Ba2ZnGa7 (P-4m2) was studied in r²SCAN, where its per-atom electron population of the occupied Ga(4p) states equals 2.4 and its mean energy of the filled gallium 4p states measured from the Fermi level equals -3.01 eV.
Ga2MoO10Se2 (Pnma) was studied in r²SCAN, where its per-atom electron population of the occupied Ga(4s) states equals 0.5, its centroid of the occupied Ga 4s PDOS (E_VBM = 0) equals -6.12 eV, its per-atom electron population of the occupied Ga(4p) states equals 0.8, its centroid of the occupied Ga 4p PDOS (E_VBM = 0) equals -4.24 eV, its per-atom electron population of the occupied Mo(4d) states equals 3.4 and its centroid of the occupied Mo 4d PDOS (E_VBM = 0) equals -3.57 eV.
SrMgSF2 (P4mm) was studied in r²SCAN, where its per-atom electron population of the occupied S(3p) states equals 5.5, its centroid of the occupied S 3p PDOS (E_VBM = 0) equals -1.08 eV, its per-atom electron population of the occupied F(2p) states equals 5.8 and its centroid of the occupied F 2p PDOS (E_VBM = 0) equals -5.28 eV.
Within r²SCAN, intermetallic WRhPt2 (I-4m2) is found to have a per-atom electron population of the occupied W(5d) states of 4.8, a mean energy of the filled tungsten 5d states measured from the Fermi level of -3.57 eV, a per-atom electron population of the occupied Rh(4d) states of 8.2, a mean energy of the filled rhodium 4d states measured from the Fermi level of -3.04 eV, a per-atom electron population of the occupied Pt(5d) states of 8.9 and a mean energy of the filled platinum 5d states measured from the Fermi level of -4.13 eV.
intermetallic Sr8IrPd2 (C2/m) was studied in r2SCAN+rVV10, where its per-atom electron population of the occupied Ir(5d) states equals 9.0, its mean energy of the filled iridium 5d states measured from the Fermi level equals -1.76 eV, its per-atom electron population of the occupied Pd(4d) states equals 9.7 and its mean energy of the filled palladium 4d states measured from the Fermi level equals -2.62 eV.
Ag5PTe6 (C2/m) was studied in r2SCAN+rVV10, where its per-atom electron population of the occupied Te(5p) states equals 4.4 and its mean energy of the filled tellurium 5p states measured from the Fermi level equals -3.01 eV.
Within r²SCAN, intermetallic EuCo2Al9 (P6/mmm) is found to have a per-atom electron population of the occupied Al(3p) states of 2.2 and a mean energy of the filled aluminum 3p states measured from the Fermi level of -3.71 eV.
CeCo4B4-type Rh4DyB4 was studied in r²SCAN, where its per-atom electron population of the occupied Dy(5d) states equals 2.0, its mean energy of the filled dysprosium 5d states measured from the Fermi level equals -3.62 eV, its per-atom electron population of the occupied Rh(4d) states equals 8.1, its mean energy of the filled rhodium 4d states measured from the Fermi level equals -3.59 eV, its per-atom electron population of the occupied B(2p) states equals 2.4 and its mean energy of the filled boron 2p states measured from the Fermi level equals -4.77 eV.